Simulation summary

bare Co(0001), surface Co atom (bonded to 9 Co, and to Ga of the adsorbate; level with the adsorbate-free surface's top heavy atom; one of 3 alike) beside the adsorbed product of the step GaMe3 → GaMe2* + Me*, coverage 1.19 per nm² by RPBE ΔSCF on r2SCAN+rVV10 geometries (remark: its lab check passed, but had no case like this; the product may have lower forms; about the mean of a spin-split line) -> Co 2p3/2 core-level shift with respect to the substrate line -0.10 eV
hydroxylated α-cristobalite SiO$_2$(101) (single silanols, 4.9 OH/nm²), reaction O-InEt2* + H2O → O-InEt(OH)* + C2H6 (co-reactant's ligand exchange; following O-H* + InEt3 → O-InEt2* + C2H6; the grafted In is bonded to one O and one OH of the surface), 1.63 nm² supercell by r2SCAN+rVV10 -> post-reaction HOMO level of the slab relative to E$_{vac}$ (any gaseous by-product removed) -7.04 eV, slab LUMO energy relative to vacuum after the reaction step (any gaseous product removed) -2.17 eV, Δμ$_z$ per cell (z outward, surface after the step minus surface before, any gaseous product removed) 0.01 e Å
ZrSiO$_4$ in I4$_1$/amd, (Al$_{Si}$ + H$_{i}$) complex, spin-1/2 center with charge -1 and roughly C1 symmetry by PBEsol on HSE06 geometries (remark: this charge is never the stable one) -> net unpaired spin on all aluminum atoms combined 0.00 electrons, net unpaired spin on all hydrogen atoms combined 0.01 electrons, net unpaired spin on all oxygen atoms combined 0.20 electrons, net unpaired spin on all silicon atoms combined 0.03 electrons, net unpaired spin on all zirconium atoms combined 0.76 electrons
O vacancy with added F near the interface of SiO$_2$ on Si$_{0.75}$Ge$_{0.25}$(001) strained to Si, in the amorphous SiO$_2$, 0.4 Å away from interface 1 by HISS (remark: one site in one model; one charge is only metastable; its depth differs with its charge; the same calculation in HSE06 missed its lab check) -> thermodynamic charge transition level ε(0/-1) referenced to the Si$_{0.75}$Ge$_{0.25}$ valence band maximum 1.26 eV
modified H:Si(111), 1 ML H on top Si sites plus 6.9 H per nm², recoil ejection of H from the surface, momentum imparted along the outward normal to the topmost atom, H, held to the surface by 1 H-Si bond, 1.15 nm² surface cell at 0 K by HSE06 on r2SCAN geometries (remark: the same calculation in r2SCAN missed its lab check on differences between elements' cohesive energies) -> neutral H removal energy at frozen geometry 3.81 eV
indium zinc oxide (amorphous, 1 In per 2 Zn), O atom (bonded to 2 In and 2 Zn; to 2 In and 3 Zn without the defect; 3.31 Å from the defect) at an O vacancy with one H 2.4 Å away (charge -1; as H on metal; the missing O was bonded to 2 In and 2 Zn; the metals nearest to the vacant site are In at 1.8 Å, Zn at 2.2 Å, In at 2.4 Å, Zn at 2.4 Å and Zn at 3.5 Å) by LAK on r2SCAN geometries (remark: such values missed their lab check; a learned potential made the glass; it may ionize in a larger cell; metals trap two of the electrons, and in HSE06 such forms are almost never as stable as charge +1) -> nuclear quadrupole coupling constant C_Q of ¹⁷O 2.84 MHz
ordered Hf$_{0.5}$Zr$_{0.5}$O$_2$ in Pc, (Al$_{Hf}$ + W$_{Hf}$) complex, polar orthorhombic phase, Hf and Zr in alternate (001) planes, charge -1, spin 1, about C1 symmetry, nucleus: W with 7 O at 1.98 to 2.31 Å, part of the defect and with the most spin by PBEsol on HSE06 geometries (remark: transition-metal guests' couplings missed their lab check; the orbital term is left out, and may be large; the isotropic part lacks core polarization) -> axial part b of the tungsten-183 hyperfine interaction (A∥ = a$_{iso}$ + 2b) 9.58 MHz
amorphous 1:1:2 indium-gallium-zinc oxide, Zn atom (neighbours O at 1.94, 1.98 and 2.08 Å; H at 1.66 Å; nearest metal Zn at 2.68 Å; 1.66 Å from the defect) at an O vacancy holding one H (charge +1; as H on metal; the missing O was bonded to 1 In and 2 Zn; nearest metals Zn at 1.9 Å, Zn at 1.9 Å, In at 2.8 Å, Ga at 3.2 Å and Ga at 3.4 Å) by r2SCAN meta-GGA (remark: such values missed their lab check; a learned potential made the glass) -> nuclear quadrupole coupling constant C_Q of ⁶⁷Zn 18.9 MHz, quadrupolar asymmetry parameter η$_Q$ 0.58